amorphous indium-zinc oxide (2:1 In:Zn), In atom (bonded to 6 O; to 5 O without the defect; 2.86 Å from the defect) at an O vacancy holding two H (charge +2; as one H on metal and a hydroxyl; the missing O was bonded to 4 In; nearest metals In at 1.9 Å, In at 2.4 Å, In at 2.5 Å, In at 2.9 Å and Zn at 3.5 Å)
functional: HSE06 on r2SCAN geometries
remark: such values missed their lab check, which had only other elements; a learned potential made the glass
indium-115 quadrupolar coupling C_Q: 395 MHz

amorphous indium-zinc oxide (5:1 In:Zn), In atom (neighbours O at 2.13, 2.15, 2.16, 2.18, 2.25 and 2.26 Å; nearest metal In at 3.20 Å; 2.8 Å from the defect) at interstitial H (charge +1; as a hydroxyl; nearest metals In at 2.6 Å, In at 2.7 Å, In at 2.8 Å, In at 2.9 Å and In at 3.0 Å)
functional: HSE06 on r2SCAN geometries
remark: such values missed their lab check, which had only other elements; a learned potential made the glass
indium-115 quadrupolar coupling C_Q: -75 MHz
EFG asymmetry parameter η: 0.71

non-crystalline In–Ga–Zn oxide with [In]:[Ga]:[Zn] = 3:2:1, In atom (bonded to 6 O; 3.89 Å from the defect) at an O vacancy (charge +2; the missing O was bonded to 1 Ga and 3 Zn; nearest metals Zn at 2.4 Å, Zn at 2.5 Å, Zn at 2.6 Å, Ga at 2.7 Å and In at 3.1 Å)
functional: DFT (r2SCAN)
remark: such values missed their lab check, which had only other elements; a learned potential made the glass
indium-115 quadrupolar coupling C_Q: 216 MHz
EFG asymmetry parameter η: 0.52

amorphous indium-gallium oxide (2:1 In:Ga), In atom (bonded to 4 O at 2.05 to 2.08 Å), defect-free, melt-quenched sample 6
functional: LAK on r2SCAN geometries
remark: such values missed their lab check, which had only other elements; a learned potential made the glass
indium-115 quadrupolar coupling C_Q: 153 MHz

amorphous In-Ga-Zn oxide (In:Ga:Zn = 3:1:1), In atom (bonded to 5 O; to 6 O without the defect; 2.27 Å from the defect) at an O vacancy (charge +2; the missing O was bonded to 2 In and 1 Ga; nearest metals Ga at 2.1 Å, In at 2.2 Å, In at 2.3 Å, In at 3.1 Å and Zn at 3.4 Å)
functional: LAK on r2SCAN geometries
remark: such values missed their lab check, which had only other elements; a learned potential made the glass
indium-115 quadrupolar coupling C_Q: -193 MHz

non-crystalline In–Ga–Zn oxide with [In]:[Ga]:[Zn] = 10:1:1, In atom (bonded to 5 O at 2.02 to 2.24 Å), defect-free, melt-quenched sample 7
functional: LAK on r2SCAN geometries
remark: such values missed their lab check, which had only other elements; a learned potential made the glass
indium-115 quadrupolar coupling C_Q: -221 MHz